| Formula | Method | Remark | Result |
|---|---|---|---|
| NbAl₃/3C-SiC(110) stack | r2SCAN | - | areal energy density of the interface 2.72 J/m² |
| Eu/CdS(101̄0) stack | r2SCAN with HSE06 band edges | this method failed a lab check: a barrier's change between two contacts on one III–V crystal; this method failed a lab check: a barrier's change between two nitrides or other such compounds on Si or Ge | electron Schottky barrier -0.16 eV; hole Schottky barrier 2.33 eV |